Calculated properties

r²SCAN+rVV10 predicts that a Cl atom (bonded to 3 Mo of the surface) of adsorbed atomic Cl on pristine Mo(110) (coverage 0.89 per nm²) has a shortest Cl–Mo_surf bond distance of 2.50 angstrom, a longest Cl–Mo bond length to the surface of 2.57 angstrom and a height relative to the topmost heavy atom of the surface before adsorption of 1.9 angstrom.